First-principles data

With DFT (PBE), we obtain for Ag2ZnO2 (space group P21/c) an average distance from the Ag site to its first coordination shell of 2.463 Å.

Calculations on CsYAg8 (space group C2/m) with DFT (PBE) yield an average distance from the Ag site to its first coordination shell of 2.916 Å.